Computed values

a free-standing (011) film of 8 cation layers cut from polar orthorhombic (Pca21) Hf0.5Zr0.5O2, polar axis c, Hf and Zr in alternate planes, with 1 × (O replaced by 2 Cl) on each face per 37 Å² cell, faces named by its polarization as cut by LDA on r²SCAN+rVV10 geometries (remark: not checked against measurements) -> parent-crystal ΔE vs. bulk monoclinic (P21/c) 43.3 meV per cation
a free-standing (001) film of 6 cation layers cut from tetragonal (P42/nmc) ZrO2, indexed on a 3.6 × 3.6 × 5.2 Å cell, with 4 H2O taken up on each face per 26 Å² cell by LDA on r²SCAN+rVV10 geometries (remark: not checked against measurements) -> parent-crystal ΔE vs. bulk monoclinic (P21/c) 54.7 meV per cation